DFT results

Calculations on Rb2CeCuCl8 in P-1 with HSE06 yield a maximum absolute local magnetic moment on Cu (atomic-sphere integration) of 0.66 μB. With r2SCAN shifted to the HSE06 gap, we obtain for tetragonal Ac3MoN5 in I4/mcm a calculated energy difference ΔE (absorption onset minus band gap) of 0.73 eV, a direct-transition absorption onset at α = 10 × 10⁴ cm⁻¹ of 3.07 eV, an optical absorption coefficient for vertical transitions at a wavelength of 589 nm of 0.40 per μm and a theoretical maximum power conversion efficiency of a 0.5 μm thick solar cell from direct absorption of 13.4 %. With r2SCAN shifted to the HSE06 gap, we obtain for trigonal BaZnBe2(BO3)2F2 in P-3 a direct-transition absorption onset at α = 1 × 10⁴ cm⁻¹ of 7.82 eV, a calculated energy difference ΔE (absorption onset minus band gap) of 0.56 eV, a direct-transition absorption onset at α = 10 × 10⁴ cm⁻¹ of 8.40 eV, an optical absorption coefficient for vertical transitions at a wavelength of 589 nm of 0.00 per μm and a theoretical maximum power conversion efficiency of a 0.5 μm thick solar cell from direct absorption of 0.0 %. Calculations on RuRh2In4 in I4/mmm with r2SCAN yield a real part of the dielectric function at 633 nm of -3.3 and an Im(ε) at 633 nm of 20. Calculations on cubic ordered Ba0.5Sr0.5Al2 in F-43m with r2SCAN yield a D(E_F) of 0.48 per eV per atom. With r2SCAN, we obtain for La2RuAgZn in P21/m a bulk modulus K of 52 GPa. Calculations on cubic LiTmNiSn in F-43m with r2SCAN yield a ΔH_f of -0.6 eV atom⁻¹. Calculations on rhombohedral Ba3ScRhO6 in R-3c with r2SCAN yield an effective mass of conduction electrons within the a–b plane of 4.3 m_0 and a m_e* along c of 2.4 m_0. Calculations on tetragonal GdTl in P4/mmm with r2SCAN yield a largest spin magnetic moment in an atom-centered sphere of 7.45 μB. With r2SCAN with spin–orbit coupling, we obtain for orthorhombic Tl2Au4S3 in Pmmn a spin splitting ΔE_VB of 0.00 meV, a linear spin-splitting coefficient for holes of 0.00 eV Å, a spin splitting Δ_CB of 0.00 meV and a spin-splitting parameter α of the conduction band of 0.00 eV Å. Calculations on La3N2S in P-3m1 with r2SCAN yield a reflectivity (450 nm) of 23 %, a reflectivity (550 nm) of 16 %, a reflectivity (633 nm) of 8 % and a reflectivity (650 nm) of 7 %. With r2SCAN+rVV10, we obtain for SnHPO3 in Cc a band gap pressure coefficient of -131 meV/GPa, a calculated hydrostatic deformation potential of the gap (dE_g/dlnV) of 2.30 eV, a calculated V(∂E_g^dir/∂V) of 2.37 eV and a bulk modulus (K) of 17.6 GPa. Calculations on NiTiVS4 in Imma with r2SCAN yield a n(Ni 3d) per atom summed over filled states of 8.7, an occupied Ni 3d band centre relative to E_F of -2.06 eV, a n(Ti 3d) per atom summed over filled states of 2.6, an occupied Ti 3d band centre relative to E_F of -3.23 eV, a n(V 3d) per atom summed over filled states of 3.7 and an occupied V 3d band centre relative to E_F of -2.23 eV. With r2SCAN, we obtain for trigonal CsK2Ho(PO4)2 in P-3m1 an electron band mass of 0.48 m_0. With r2SCAN, we obtain for orthorhombic Sc2ZrRu2 in Cmmm an ε_2^inter(0.5 eV) of 26, an ε_2^inter(0.75 eV) of 15, an ε_2^inter(1 eV) of 17, an ε_2^inter(1.25 eV) of 22, an ε_2^inter(1.5 eV) of 21 and an ε_2^inter(2 eV) of 22. With r2SCAN, we obtain for monoclinic Sc2HfNb3N6 in C2/m a worst-axis ρ_0λ of 24.6 ×10⁻¹⁶ Ω m².